compound & space group & method & bulk modulus [GPa] \\
\hline
CrMn6Ge6 & No. 191 & DFT-r2SCAN & 133 \\